{"formula": "sapphire (Al2O3)", "case": "F–C complex (F_{O}–C_{O}), charge 0, spin 1/2, about C1 symmetry, nucleus: O with 4 Al at 1.84 to 1.97 Å, 2.86 Å from the atom with the most spin", "xc": "HSE", "p-projected spin magnetization within the atom's PAW sphere [electrons]": 0.014}
{"formula": "monoclinic ZrO2", "case": "Si–Hf complex (Si_{Zr}–Hf_{Zr}), charge -1, spin 1/2, about C1 symmetry, nucleus: O with 1 Si at 1.67 Å and 2 Zr at 2.12 to 2.20 Å, 1.67 Å from the atom with the most spin", "xc": "HSE", "p-projected spin magnetization within the atom's PAW sphere [electrons]": 0.042}
{"formula": "monoclinic HfO2", "sg": "P21/c", "case": "Al on Hf's site next to Zr on Hf's site, charge 0, spin 1/2, about C1 symmetry, nucleus: O with 3 Hf at 2.02 to 2.16 Å, 2.93 Å from the atom with the most spin", "xc": "HSE", "remark": "a lower, rearranged state exists", "p-projected spin magnetization within the atom's PAW sphere [electrons]": 0.021}
{"formula": "wurtzite AlN", "sg": "#186", "case": "Si–Be complex (Si_{Al}–Be_{Al}), charge +1, spin 1/2, about Cs symmetry, nucleus: N with 3 Al at 1.89 Å, with the most spin", "xc": "HSE", "p-projected spin magnetization within the atom's PAW sphere [electrons]": 0.489}
{"formula": "hafnium zirconium oxide HfZrO4", "sg": "#7", "case": "Al–Al complex (Al_{Zr}–Al_{Hf}), polar orthorhombic phase, Hf and Zr in alternate (001) planes, charge -1, spin 1/2, about C1 symmetry, nucleus: O with 1 Al at 1.95 Å, 1 Hf at 2.04 Å and 1 Zr at 2.17 Å, 2.46 Å from the atom with the most spin", "xc": "HSE", "remark": "this charge is never the stable one", "p-projected spin magnetization within the atom's PAW sphere [electrons]": 0.085}